DFT results

RuCuAl4, (100) film, about 12 Å thick / DFT-HSE06 / work function Φ 4.3 eV
hafnium diboride, thin (10-11)-oriented layer, ~15 Å thick, outermost Hf replaced by V / N12 / work function Φ 4.6 eV